Simulation summary

[GGA-PBEsol] Fe6Co4PdNi in P4mm: elastic stiffness constant C13 = 204.3 GPa, elastic stiffness constant C33 = 237.0 GPa, elastic stiffness constant C44 = 129.3 GPa, largest on-site spin moment = 2.855 μ_B, isotropic Poisson ratio (VRH) = 0.356